DFT results

compound & case & method & remark & result \\
\hline
Zn-substituted 4H-SiC (P63mc, 2.78% of Si atoms replaced, dopant density 1.3×10²¹ cm⁻³) & charge-neutral periodic doping, hexagonal site bonded to 4 carbon atoms, cell fixed to the undoped r2SCAN lattice, dopant site symmetry 3m, no spin-orbit interaction & r²SCAN & not checked against measurements; another form is close in energy, and other methods may prefer it & total moment μ$_{tot}$ per dopant 1.93 μB; local spin moment m_Zn 0.17 μB; magnetic moment μ$_{NN}$ on the neighbors of Zn 0.66 μB \\
vanadium-doped R3m InGaZnO$_4$ with a dopant concentration of 1.4×10²¹ cm⁻³ (11.1% of the indium sites) & crystalline, Ga and Zn in distinct layers, ordered neutral dopants, lattice constants fixed at pristine r2SCAN values, dopant site symmetry m, SOC neglected & TASK on r2SCAN geometries & not checked against measurements; another form is close in energy, and other methods may prefer it; the relaxation didn't fully converge & total moment μ$_{tot}$ per dopant 2 μB; local spin moment m_V 1.99 μB; magnetic moment μ$_{NN}$ on the neighbors of V -0.17 μB \\
heavily oxygen-doped AlSb (F-43m, 1.1×10²¹ dopant atoms/cm³ on 6.25% of the antimony sites) & neutral dopant superlattice, lattice fixed at the undoped r2SCAN+rVV10 value, 3m site, without SOC & LAK on r2SCAN geometries & not checked against measurements & total moment μ$_{tot}$ per dopant 1 μB; local spin moment m_O 0.05 μB; magnetic moment μ$_{NN}$ on the neighbors of O 0.17 μB \\
MgZnO$_2$:W (space group Pmc2₁) with W substituting 6.25% of Mg, [W_Mg] = 1.3×10²¹ cm⁻³ & chemically ordered alloy, supercell of neutral dopants, lattice constants from undoped r2SCAN, m dopant site, SOC not included & TASK on r2SCAN geometries & not checked against measurements; another form is close in energy, and other methods may prefer it & total moment μ$_{tot}$ per dopant 2 μB; local spin moment m_W 1.61 μB; magnetic moment μ$_{NN}$ on the neighbors of W 0.13 μB \\